amorphous InGaZnO4, O atom (bonded to 2 In and 2 Zn; 2.62 Å from the defect) at an O vacancy (charge +2; the missing O was bonded to 1 In, 2 Ga and 1 Zn; nearest metals Ga at 2.2 Å, Ga at 2.2 Å, In at 2.3 Å, Zn at 2.7 Å and In at 3.3 Å)
functional: LAK on r2SCAN geometries
remark: such values missed their lab check; a learned potential made the glass
C_Q(¹⁷O): 1.43 MHz

hydroxylated α-cristobalite SiO2(101) (single silanols, 4.9 OH/nm²), band of the antisymmetric Mo-Cl stretch of Cl bonded to Mo (one mode per cell) at the reacting site after the step O-MoCl4* + NH3 → O-MoCl3(NH2)* + HCl (earlier: MoCl5 binds at O-H and loses Cl as HCl), 1.6 nm² surface cell
functional: rev-vdW-DF2
remark: not checked against measurements; the product may have lower forms
infrared band strength per cell for out-of-plane polarisation: 0.4 km/mol